LDA run on Sr2SnS3Se (space group Ama2) (remark: doubtful: it includes the strain energy of another functional's geometry) finished: energy of formation = -1.4 eV/atom
PET-MAD-S 1.6 (machine-learned potential) run on Ba2YAu5S6 (space group C2/m) finished: energy of formation = -1.1 eV/atom
r2SCAN+D3(BJ) run on Be2Zn4S2Te3Se (space group C2) (remark: doubtful: it includes the strain energy of another functional's geometry) finished: energy of formation = -0.7 eV/atom
PBEsol run on HfZr2TiN4 (space group Pmm2) finished: energy of formation = -1.8 eV/atom
HSE06 run on CuAuSn (space group P4/nmm) (remark: doubtful: it includes the strain energy of another functional's geometry) finished: energy of formation = 0.0 eV/atom
HSE06 run on Cu2ZnSiSe2Te2 (space group Fmm2) finished: energy of formation = -0.4 eV/atom
r2SCAN+D3(BJ) run on SnGeSe4 (space group C2/m) finished: energy of formation = -0.3 eV/atom
r2SCAN run on Zr4W4Al3Ga (space group Amm2) finished: energy of formation = -0.3 eV/atom
PBEsol run on SnWO5 (space group Cm) finished: energy of formation = -1.8 eV/atom
vdW-DF2 run on La3YAl4S12 (space group Pm) (remark: doubtful: it includes the strain energy of another functional's geometry) finished: energy of formation = -1.9 eV/atom
r2SCAN+rVV10 run on Zn6PbS6Se (space group R3m) finished: energy of formation = -0.9 eV/atom
rSCAN run on Ga2Al2N3P (space group Cm) (remark: doubtful: it includes the strain energy of another functional's geometry) finished: energy of formation = -0.8 eV/atom